Simulation summary

Formula & Symmetry & Theory & Remark & Mixing enthalpy with respect to C2/m Y$_2$Sc$_3$N$_5$ and C2/m Ga$_2$Sc$_3$N$_5$ [meV/atom] \\
\hline
YGaSc$_3$N$_5$ (yttrium gallium scandium nitride) & Cm & PBE & doubtful: it includes the strain energy of another functional's geometry & 28.40 \\
Y3GaSc6N10 & Pm & AM05 & doubtful: it includes the strain energy of another functional's geometry & 21.70 \\
YGa$_3$Sc$_6$N$_{10}$ (yttrium gallium scandium nitride) & Pm & HSEsol & doubtful: it includes the strain energy of another functional's geometry & 29.19 \\